At the PBEsol level, Magnéli phase V₅O₉ (+1.6% biaxial strain in the (001) plane) shows a DOS within ~0.4 eV of EF of 0.559 states/eV per atom, an electron spin polarization in an energy window around EF of 81.28 %, a maximum site-projected spin moment of 1.210 Bohr magnetons, a total energy per atom referenced to zero strain of 5.485 meV per atom and a mean in-plane stress σ∥ (positive = tensile) of 5.708 GPa.